Computed values

According to ωB97M-V//ωB97X-D3(BJ), the gas-phase dissociative electron attachment e⁻ + Si(OMe)2 → Si(OMe)⁻ + OCH3 (remark: not checked against measurements) has a thermodynamic threshold energy at 0 K of 4.44 eV. According to PBE0-D3(BJ)//ωB97X-D3(BJ), the gas-phase dissociative ionization e⁻ + Ga(iPr) → Ga + iPr⁺ + 2 e⁻ (remark: not checked against measurements) has a thermodynamic threshold energy at 0 K of 9.51 eV. At the ωB97M-V//ωB97X-D3(BJ) level, the gas-phase dissociative electron attachment e⁻ + AlF3(SMe2) → AlF2(SMe2)⁻ (as loosely held pieces) + F (remark: not checked against measurements) shows a thermodynamic threshold energy at 0 K of 5.51 eV. At the r²SCAN-D4//ωB97X-D3(BJ) level, the gas-phase dissociative ionization e⁻ + SiH3(OEt) → SiH3⁺ + OEt + 2 e⁻ (remark: not checked against measurements; a structure keeps a stray imaginary mode) shows a thermodynamic threshold energy at 0 K of 12.67 eV. According to ωB97M-V//ωB97X-D3(BJ), the gas-phase dissociative electron attachment e⁻ + IrCp(OH2) → Ir(OH2) + Cp⁻ (remark: not checked against measurements; includes a large, rough spin-orbit shift; a ground state's spin is unsure) has a thermodynamic threshold energy at 0 K of 1.66 eV. According to B2GP-PLYP-D3(BJ)//ωB97X-D3(BJ), the gas-phase ion-pair formation e⁻ + MoCp2H → MoCpH⁺ + Cp⁻ + e⁻ (remark: not checked against measurements) has a thermodynamic threshold energy at 0 K of 9.75 eV. At the r²SCAN-D4//ωB97X-D3(BJ) level, the gas-phase EI fragmentation pathway Ta(SiH3)F4 + e⁻ → Ta(SiH3)F3 + F⁺ + 2e⁻ (remark: not checked against measurements) shows a thermodynamic threshold energy at 0 K of 23.62 eV. At the B2GP-PLYP-D3(BJ)//ωB97X-D3(BJ) level, the gas-phase dissociative electron attachment e⁻ + CF3CH2CHF2 → CHF2CH2⁻ (as loosely held pieces) + CF3 (parent molecule: 1,1,1,3,3-pentafluoropropane) (remark: not checked against measurements) shows a thermodynamic threshold energy at 0 K of 2.22 eV. At the r²SCAN-D4//ωB97X-D3(BJ) level, the gas-phase dissociative electron attachment e⁻ + Mo(PMe3) → Mo⁻ + PMe3 (remark: not checked against measurements; a ground state's spin is unsure) shows a thermodynamic threshold energy at 0 K of 0.13 eV. According to r²SCAN-D4//ωB97X-D3(BJ), the gas-phase dissociative ionization e⁻ + MoOCl(OMe) → MoCl(OMe)⁺ + O + 2 e⁻ (remark: not checked against measurements) has a thermodynamic threshold energy at 0 K of 14.14 eV. According to B2GP-PLYP-D3(BJ)//ωB97X-D3(BJ), the gas-phase ion-pair formation e⁻ + Ni(CO)3(PMe3) → Ni(CO)2(PMe3)⁻ + CO⁺ + e⁻ (remark: not checked against measurements; the double hybrid and the other functionals disagree; spin-contaminated) has a thermodynamic threshold energy at 0 K of 16.71 eV. According to ωB97M-V//ωB97X-D3(BJ), the electron-induced dipolar dissociation of gaseous AlCl2(NH3) into Cl⁻ and AlCl(NH3)⁺ (remark: not checked against measurements) has a thermodynamic threshold energy at 0 K of 7.30 eV. At the CCSD(T)//ωB97X-D3(BJ) level, the gas-phase dissociative ionization e⁻ + GaMe(OSiH3) → GaMe⁺ + SiH3O + 2 e⁻ (remark: not checked against measurements) shows a thermodynamic threshold energy at 0 K of 11.09 eV. According to ωB97M-V//ωB97X-D3(BJ), the gas-phase dissociative ionization e⁻ + GeMeF3 → GeMeF2 + F⁺ + 2 e⁻ (remark: not checked against measurements) has a thermodynamic threshold energy at 0 K of 22.91 eV. At the r²SCAN-D4//ωB97X-D3(BJ) level, the gas-phase ion-pair formation e⁻ + SiN → Si⁻ + N⁺ + e⁻ (parent molecule: silicon mononitride) (remark: not checked against measurements) shows a thermodynamic threshold energy at 0 K of 17.80 eV. At the PBE0-D3(BJ)//ωB97X-D3(BJ) level, the electron-induced dipolar dissociation of gaseous WBr2 into Br⁻ and WBr⁺ (remark: not checked against measurements) shows a thermodynamic threshold energy at 0 K of 8.46 eV.